compound  case  method  remark  vacuum level difference between the polar faces (positive minus negative) [eV]
vacuum-separated Hf0.5Zr0.5O2 (101) slab containing 8 cation planes and constructed from the non-centrosymmetric orthorhombic structure (space group Pca2_1)  4 H2O adsorbed for every 37 Å² of each face, alternately stacked Hf and Zr planes, polar direction parallel to c  r2SCAN on r2SCAN+rVV10 geometries  not checked against measurements; it may have no barrier to the lower form; some molecules are loosely bound and turn easily; sensitive to the arrangement of H; only metastable  -2.25
vacuum-separated HfO2 (001) slab containing 6 cation planes and constructed from the non-centrosymmetric orthorhombic structure (space group Pca2_1)  polar c axis, 1 HF adsorbed on each surface per 26 Å² cell, surfaces labeled by the as-cut polarization  PBEsol on r2SCAN+rVV10 geometries  not checked against measurements; the film left that phase as it relaxed, and what it became depends on the search; sensitive to the arrangement of H  1.05